| Formula | Space group | Theory | Remark | Computed minimum direct band gap [eV] |
|---|---|---|---|---|
| Nd₄N₂Se₃ | #12 | hybrid DFT (HSE06) | 4f levels left out | 2.06 |
| layered RhLiO₂ | - | hybrid DFT (HSE06) | - | 3.40 |
| PtK₂H₄ | #136 | hybrid DFT (HSE06) | - | 4.45 |
| Cd4PCl5 | C2/m | hybrid DFT (HSE06) | - | 1.19 |